Calculated properties

formula	space group	case	method	result
Pt3Si4	C2/m, #12	(110) surface	DFT (r2SCAN)	work function 4.9 eV
Ca2Zn3S5	I-4m2, #119	-	hybrid DFT (HSE06)	computed smallest valence-to-conduction band separation at the same k-point 3.27 eV; density 3.04 g/cm³; formation energy with respect to competing phases 170 meV per atom